Computed values

HISS gives the Sc₂SbTe(11-20) surface in R-3m (film thickness 6.2 Å) (remark: doubtful: it includes the strain energy of another functional's geometry) a surface energy per unit area of 0.94 J m-2.
PBEsol predicts that the (110) surface plane of iron oxide Fe₅O₈ in C2/m (film thickness 14.3 Å) has a surface energy per unit area of 1.14 J m-2.
PET-OMAD-S (machine-learned potential) predicts that the Bi₃Te₂Se₂(110) surface in C2/m (film thickness 4.2 Å) has a surface energy per unit area of 0.28 J m-2.
optB86b-vdW gives the (101) surface of Ru2IrSi3 in P4/mmm (11.2 Å film) (remark: doubtful: it includes the strain energy of another functional's geometry) a surface energy per unit area of 1.95 J m-2.
LDA predicts that the (11-20) surface of NiAl in P3m1 (5.4 Å film) (remark: doubtful: it includes the strain energy of another functional's geometry) has a surface energy per unit area of 1.90 J m-2.
PBEsol gives the (100) surface plane of hafnium zirconium cobalt silicide HfZrCoSi₂ in I-4m2 (film thickness 7.6 Å) a surface energy per unit area of 1.76 J m-2.
r2SCAN+SOC predicts that the indium(II) bromide(001) surface in Pnna (film thickness 10.3 Å) (remark: doubtful: it includes the strain energy of another functional's geometry) has a surface energy per unit area of 0.05 J m-2.
r2SCAN+SOC predicts that the (0001) surface of Ag3Ga2 in R-3 (10.7 Å film) (remark: doubtful: it includes the strain energy of another functional's geometry) has a surface energy per unit area of 0.59 J m-2.
HISS predicts that the (11-20) surface of NaScS2 in R-3m (5.6 Å film) (remark: doubtful: it includes the strain energy of another functional's geometry) has a surface energy per unit area of 0.98 J m-2.
vdW-DF-C09 predicts that the (101) surface of Ca4PtAu in P4/mmm (8.1 Å film) has a surface energy per unit area of 0.76 J m-2.
PBEsol gives the (10-10) surface plane of Mg-Y-Zn compound MgYZn in P-62m (film thickness 19.3 Å) a surface energy per unit area of 1.34 J m-2.
SevenNet-l3i5 (machine-learned potential) predicts that the (100) surface of MoNi4 in I4/m (11.3 Å film) has a surface energy per unit area of 2.56 J m-2.
LDA gives the (010) surface plane of molybdenum ruthenium telluride Mo₂RuTe₄ in P-1 (film thickness 13.9 Å) (remark: doubtful: it includes the strain energy of another functional's geometry) a surface energy per unit area of 0.38 J m-2.
PBEsol predicts that the CdZn₄S₃Te₂(010) surface in Imm2 (film thickness 6.1 Å) has a surface energy per unit area of 0.41 J m-2.
HSE06 predicts that the (0001) surface plane of Sc-Rh-Ga compound Sc₄Rh₂Ga in R-3m (film thickness 14.5 Å) (remark: doubtful: it includes the strain energy of another functional's geometry) has a surface energy per unit area of 1.10 J m-2.
PBEsol gives the (001) surface plane of Y-Ni-In compound YNiIn₂ in Cmcm (film thickness 14.5 Å) a surface energy per unit area of 1.46 J m-2.
r2SCAN+D3(BJ)-ATM predicts that the (10-10) surface plane of Zr-Au-Cu compound Zr₃Au₃Cu₂ in P-62m (film thickness 17.8 Å) has a surface energy per unit area of 1.94 J m-2.
HSE12s+SOC gives the (010) surface of Ca3PdCu in P21/m (6.3 Å film) (remark: doubtful: it includes the strain energy of another functional's geometry) a surface energy per unit area of 0.64 J m-2.
MACE-MPA-0 (machine-learned potential) predicts that the (110) surface of MoCr in Pm-3m (12.7 Å film) has a surface energy per unit area of 2.68 J m-2.
PBEsol gives the (110) surface of AgInSn2 in P4/mmm (7.0 Å film) a surface energy per unit area of 0.47 J m-2.
HSE06 gives the (110) surface of SrCaSi in F-43m (10.4 Å film) a surface energy per unit area of 0.65 J m-2.
r²SCAN predicts that the (110) surface plane of Nb-Ir-Zn compound Nb₃Ir₄Zn in P4/mmm (film thickness 8.1 Å) has a surface energy per unit area of 2.68 J m-2.
BEEF-vdW gives the (11-20) surface plane of titanium hafnium niobium carbide TiHf₂NbC₄ in R3m (film thickness 8.0 Å) (remark: doubtful: it includes the strain energy of another functional's geometry) a surface energy per unit area of 3.46 J m-2.
r²SCAN predicts that the (110) surface plane of Ti-Co-Ag-Al compound TiCoAgAl in P4mm (film thickness 12.1 Å) has a surface energy per unit area of 1.50 J m-2.
MACE-MPA-0 (machine-learned potential) gives the (110) surface plane of Ca-Ga compound Ca₅Ga in P4/mmm (film thickness 10.6 Å) a surface energy per unit area of 0.48 J m-2.
PET-OMat-S (machine-learned potential) predicts that the (010) surface plane of silver cadmium indium sulfide AgCdInS₃ in Cm (film thickness 4.1 Å) has a surface energy per unit area of 0.25 J m-2.
r²SCAN gives the PtGeSb(010) surface in P2₁/c (film thickness 9.7 Å) a surface energy per unit area of 1.10 J m-2.
EAM (force field) gives the (010) surface of TiW in Cmme (6.8 Å film) a surface energy per unit area of 1.90 J m-2.
LDA predicts that the (010) surface plane of zirconium rhodium germanide ZrRhGe in Pnma (film thickness 4.0 Å) (remark: doubtful: it includes the strain energy of another functional's geometry) has a surface energy per unit area of 2.20 J m-2.
PET-OMat-S (machine-learned potential) gives the Mg₂Zn₃SSe₄(11-20) surface in R3m (film thickness 6.0 Å) a surface energy per unit area of 0.38 J m-2.
SOGGA gives the NiAs-type IrSn(110) surface (film thickness 10.4 Å) a surface energy per unit area of 1.47 J m-2.
HSE06 gives the (100) surface plane of cesium silver bismuth chloride CsAgBiCl₆ in C2 (film thickness 10.7 Å) (remark: doubtful: it includes the strain energy of another functional's geometry) a surface energy per unit area of 0.05 J m-2.